Computed values

Task: estimate the HSE result for Pb4CdTe3S2 (space group Imm2) (remark: doubtful: the cell and its end members may not have kept one structure).
Answer: mixing enthalpy with respect to Immm Pb<sub>4</sub>CdTe<sub>5</sub> and Immm Pb<sub>4</sub>CdS<sub>5</sub> 50.50 meV per atom

Q: What does r2SCAN+D3(BJ) give for a Rh-on-Ir substitution in Rb<sub>3</sub>IrO<sub>4</sub> (space group I4/mmm) (1/4 substitution)?
A: The energy of substitution is 1.31 eV.

Q: What does PET-OMAD-S (machine-learned potential) give for a neutral native C interstitial in TiHf<sub>4</sub>NbC<sub>6</sub> (space group P3m1) (48-atom supercell, elemental reference states)?
A: The formation enthalpy is 2.47 eV.

Task: estimate the PET-OMat-S (machine-learned potential) result for TiMn<sub>3</sub>Co<sub>4</sub> (space group Im-3m).
Answer: formation energy from the elements -0.21 eV/atom

Task: estimate the GGA-PBEsol result for BeZnSn2As4 (space group I-4).
Answer: min. optical phonon freq. at Γ (imag. as negative) 67.65 cm-1

Q: What does MACE-MPA-0 (machine-learned potential) give for a Zn-on-Cd substitution (site 4 of 4) in Cd<sub>4</sub>HgSeTe<sub>4</sub> (space group Cm) (1/12 substitution)?
A: The energy of substitution is 0.00 eV.

Task: estimate the OFR2 result for Sc<sub>3</sub>WHf<sub>3</sub>N<sub>8</sub> (space group R-3m).
Answer: calculated electronic band gap 0.00 eV

Task: estimate the SOGGA result for the CaNbB<sub>4</sub>(11-20) surface (space group P6/mmm) (7.7 Å thin film).
Answer: calculated electronic band gap 0.00 eV

Q: What does DFT-LDA give for a Ga-on-Mg substitution in MgO (1/16 substitution)?
A: The energy of substitution is 4.85 eV.

Task: estimate the vdW-DF-cx result for the Ti<sub>3</sub>Ir<sub>2</sub>NiGa<sub>3</sub>(10-10) surface (space group P-62m) (18.4 Å thin film).
Answer: calculated electronic band gap 0.00 eV

Task: estimate the r²SCAN result for Pd substituting for Pt in PtZn3 (space group Pmmn) (1 in 8).
Answer: mean density of states in a window of roughly ±0.4 eV centred on E<sub>F</sub> 0.261 states/eV per atom

Task: estimate the GGA-PBEsol result for a Pt-on-Cu substitution in AgCu<sub>2</sub>O<sub>4</sub> (space group C2/c) (1/8 substitution).
Answer: energy of substitution -0.16 eV